{"formula": "SnCl₄ bound to hydroxylated monoclinic HfO₂(1̄11), areal OH densities: terminal 2.3/nm², bridging 2.3/nm²", "case": "not dissociated, surface concentration 0.76E14 cm-2", "xc": "r2SCAN+rVV10", "remark": "a bond of the surface opens", "shortest Cl-Hf bond length between adsorbate and surface [Å]": 2.64, "shortest Sn-O bond length between adsorbate and surface [Å]": 1.99, "largest adsorption-induced change in Sn-Cl bond length [Å]": 0.279}